Calculated properties

At the r²SCAN level, Ta₃NbS₆ (tantalum niobium sulfide) (P6₃22) shows an electron mass (in the ab plane) of 1.5 m_e and an electron mass (along c) of 0.66 m_e.